Calculated properties

rhombohedral KAl2SnBi3 (#160) by HSE -> theoretical VBM–CBM gap 0.1 eV
NdNi2Sb2 (I4/mmm) by r²SCAN -> cell volume per atom 20 Å³ per atom
Hg2SbOF6 (Fd-3m) by r²SCAN+rVV10 -> ΔHf -1.9 eV per atom
hexagonal RbSnBi (#186) by r²SCAN -> compression modulus 21 GPa
orthorhombic Y3Te2Se2 (#65), start: r²SCAN by G0W0 from r²SCAN -> G0W0 quasiparticle lifetime of electrons 2 eV above the Fermi level 3.1 fs, electron inelastic mean free path λ at 2 eV in the G0W0 approximation 1.2 nm, hot-hole lifetime at 2 eV (G0W0) 20.1 fs, G0W0 hole inelastic mean free path at 2 eV 6.2 nm, electron inelastic mean free path λ at 5 eV in the G0W0 approximation 0.7 nm
tetragonal AgCuMgGeTe4 (#82), temperature: 900, bands: hse06, carriers: electrons, doping: 19 by derived from AMSET without the carriers' screening of phonons (r²SCAN's bands fitted to HSE06's, with spin-orbit coupling), and from the phonons' Boltzmann equation (r²SCAN+rVV10) -> figure of merit zT at 900 K and optimal electron doping, with κl scaled from its 300 K value 1.46
tetragonal CuBe4O5 (#115) by r²SCAN+U, with HSE06's ε∞ -> highest phonon frequency at Γ with the non-analytical term correction 1089 cm^-1, width of the range with a negative dielectric constant within the 770–1250 cm⁻¹ window 200 cm^-1
monoclinic MgHg3As16 (#4) by r²SCAN -> modulus of rigidity 16 GPa, Young's modulus E 43 GPa
trigonal CrTiNbO6 (#149) by r²SCAN -> ΔHf -2.9 eV per atom
monoclinic Y4Bi3O6F9 (#7), non-spin-polarized by r²SCAN -> cell volume per atom 14 Å³ per atom
cubic As4S6 (arsenic(III) sulfide) (#227) by r²SCAN+rVV10 -> modulus of rigidity 4 GPa, Young's modulus E 10 GPa; vs expt.: As4S6 (amorphous): shear modulus = 6.24 GPa (glass, listed for glass transition range); As4S6 (amorphous, glass): Young's modulus = 15.8 GPa
cubic ZrAuAl (#216), temperature: 900, bands: hse06, carriers: holes, doping: 19 by strained cells' stresses (r²SCAN) -> longitudinal modulus CL as entered in AMSET 208 GPa
rhombohedral FeScAl(PO4)3 (#161) by r²SCAN+U -> ΔHf -2.8 eV per atom
α-silver gallium oxide by first-order quasi-harmonic phonons in HSE06 (with r²SCAN's k-mesh correction) -> CLTE in the direction of lowest expansion (HSE06, 300 K) 4.4 ppm/°C, largest absolute linear thermal expansion coefficient at room temperature (HSE06) 10.2 ppm/°C
Al6TeO12 (R-3) by HSE -> net magnetization 0.0 μB per atom
tetragonal SrO2 (strontium peroxide) (#139) by HSE -> theoretical smallest direct gap 4.68 eV
Bi2Ge4Se7 (R-3m) by r²SCAN+D4, an upper bound -> stabilisation energy of the polar phase relative to the non-polar reference 0.0 meV/atom, polarisation switching energy barrier Eb 0.0 meV/atom
monoclinic CuAuO2 (#14), temperature: 300 by Boltzmann equation in r²SCAN+U -> κl,avg (300 K, phonon BTE, r2SCAN+U) 11.55 W/m-K, minimum over directions of the lattice thermal conductivity κl at room temperature from Boltzmann transport using r2SCAN with a Hubbard U correction 9.34 W/m-K, lattice thermal conductivity anisotropy κ_max/κ_min at room temperature (r2SCAN+U, BTE) 1.60, mean relative phonon linewidth at room temperature (BTE, r2SCAN+U) 0.97 %, proportion of κ_lat due to intermode phonon tunnelling at room temperature (Boltzmann transport, r²SCAN+U) 1.33 %
rhombohedral Y2Zn17 (#166), (0001) slab, alt. termination by r²SCAN -> surface energy per unit area 1.3 J m⁻²
monoclinic Sr2SiO4 (strontium orthosilicate) (#15) by r²SCAN -> compression modulus 91 GPa
monoclinic La2YTa3O12 (#15) by HSEsol, of the electrons alone, at long wavelengths -> n 2.038, birefringence δ 0.108
tetragonal CuZnS2 (#122) by r²SCAN -> lowest plasma energy ħω_p over all polarisations 3.43 eV, ratio of the second-largest to the largest principal plasma energy 0.87, planar-surface αs 52 %, T_vis (daylight, 10 nm thick film) 90 %, −ε′/ε″ (633 nm) 0.04, R at 633 nm 18 %
rhombohedral TiVH3 (#160) by r²SCAN -> charge-current spin polarization Pj (majority spin positive) 0.00 %, minimum plasma frequency over all directions 1.64 eV, free-carrier plasma frequency along the direction where it is highest 2.32 eV, resistivity scaling figure of merit ρ0 × λ 29.5 10⁻¹⁶ Ω m², ρ × λ (best axis) 25.3 10⁻¹⁶ Ω m², product of bulk resistivity and mean free path along the least favourable axis 44.2 10⁻¹⁶ Ω m²
hexagonal La3ZnTiS7 (#173), gap: HSE06, wavelength: 589, thickness: 30 by an independent-particle absorption spectrum (r²SCAN, shifted to HSE06's gap) -> theoretical offset of the absorption edge above Eg 0.01 eV, refractive index at 589 nm 3.66, optical anisotropy Δn (589 nm) 2.589
KNaZnIn2O5 (P3m1) by r²SCAN -> compression modulus 109 GPa
orthorhombic Zn2AsI (#33) by r²SCAN+rVV10 -> ΔHf -0.4 eV per atom
cubic CaLaAlSiO6 (#216) by HSE -> theoretical VBM–CBM gap 5.9 eV
ScCoBC (P4/nmm) by GGA-PBEsol (remark: the magnetic order is undecided) -> net magnetization 0.0 μB per atom
monoclinic LiZn5Sn5VN12 (#7) by r²SCAN -> net magnetization 0.0 μB per atom
hexagonal CrMnSi4 (#180) by r²SCAN -> ΔHf -0.2 eV per atom
MgZnO2 (Pmc21) by r²SCAN, of the electrons alone, at long wavelengths -> birefringence δ 0.029, n 1.841
TaRuP (F-43m) by r²SCAN, without spin-orbit coupling, averaged at 300 K, over all directions -> avg. mh* 0.65 m_e